[GGA-PBE] HfNbTi2O8 (hafnium niobium titanium oxide) (Pmmm): total magnetic moment per atom = 0.0 μB per atom
[GGA-PBE] Sc5InN6 (P-3m1): reciprocal of the direction-averaged inverse hole effective mass = 0.385 mₑ